Computed values

Crystal, Symmetry, Functional, Remark, Electron band mass [mₑ]
NaKSe, P4/nmm, rMS-RPBEl, -, 0.29
ordered LaPtI0.5Br0.5, C2/m, rVV10, doubtful, 1.51
MgCd3Se3Te, P3m1, v2-sregTM, -, 0.12
BaSr2As2, P-3m1, r2SCAN, doubtful: two programs disagree under PBEsol, 0.68
Ba5Se4Te, I4/m, HSE06, doubtful, 0.40
Y2ScAlS6, R3, HSE06, -, 1.05
AlPS2Te2, P1, PBEsol, -, 0.75
MgLa2HfO6, C2/m, rVV10, -, 1.24